Calculated properties

Formula; Space group; Method; Bulk modulus [GPa]
PtCd2O4; Pbam; MACE-MPA-0 (machine-learned potential); 113
Al2CuAgO4; P-6m2; MACE-MPA-0 (machine-learned potential); 164
VWMo2S6Se2; P1; rVV10; 55
AlTlZnS4; I-4; PET-OMAD-S (machine-learned potential); 39
Pt2PdFe; P4/mmm; HSE; 227
MgAu2Sr2O2Se2; I4/mmm; MACE-MPA-0+D3(BJ) (machine-learned potential); 84
SnV4Zr4Ge3; I4mm; PET-MAD-S 1.6 (machine-learned potential); 132
Al2In4NSb5; Pm; GGA-PBEsol; 51
LiAg3TiSe3S; R3m; GGA-PBEsol; 36
AlB2N3; Imm2; r²SCAN; 308
FrScSe2; P63/mmc; GGA-PBEsol; 42
CdSb2PbO6; R3; SevenNet-l3i5 (machine-learned potential); 34